Simulation summary

DFT-LDA predicts that the point defect Mn_Co in tetragonal Cr2Co (I4/mmm) (1 out of 9) has a mean density of states in a window of roughly ±0.4 eV centred on E_F of 1.040 states/eV per atom and a maximum site-projected spin moment of 0.010 Bohr magnetons.